Cu₂RhLa₈ [C2/m, no. 12]
functional: DFT (r2SCAN)
states at the Fermi level: 0.81 per eV per atom

AgPt₄La₂Sb₃ [P4̄m2, no. 115]
functional: DFT (r2SCAN)
states at the Fermi level: 0.38 per eV per atom

SrRhZnSn2 [P4/nmm]
functional: DFT (r2SCAN)
states at the Fermi level: 0.41 per eV per atom

Pt₂MgCa₂ [Immm, no. 71]
functional: DFT (r2SCAN)
states at the Fermi level: 0.41 per eV per atom

Ni5ZnAl4 [P4/mmm]
functional: DFT (r2SCAN)
states at the Fermi level: 0.42 per eV per atom

Ta2Nb10RhAu3 [Pmmm]
functional: DFT (r2SCAN)
states at the Fermi level: 1.33 per eV per atom

Al₂NiSc₆ [P6̄2m, no. 189]
functional: DFT (r2SCAN)
states at the Fermi level: 0.73 per eV per atom

Ir₂NiTe₄ [Fd3̄m, no. 227]
functional: DFT (r2SCAN)
states at the Fermi level: 0.24 per eV per atom

SnPu₃K₃S₈ [R3̄m, no. 166]
functional: r2SCAN+rVV10
states at the Fermi level: 0.44 per eV per atom

Bi₅Rh₆La₃ [Pmmn, no. 59]
functional: DFT (r2SCAN)
states at the Fermi level: 0.56 per eV per atom

RuLa₆Te₅ [C2/m, no. 12]
functional: r2SCAN+rVV10
states at the Fermi level: 0.47 per eV per atom

Ga₂Pt₄ZrSc [P6̄m2, no. 187]
functional: DFT (r2SCAN)
states at the Fermi level: 0.50 per eV per atom

RbAuTe [P63/mmc]
functional: r2SCAN+rVV10
states at the Fermi level: 0.020 per eV per atom

Au₁₂Mg₃Sc [P4/mmm, no. 123]
functional: DFT (r2SCAN)
states at the Fermi level: 0.34 per eV per atom

PdCu6Sn [P-6m2]
functional: DFT (r2SCAN)
states at the Fermi level: 0.26 per eV per atom

Y₆GeC₂S₃ [C2/m, no. 12]
functional: DFT (r2SCAN)
states at the Fermi level: 0.10 per eV per atom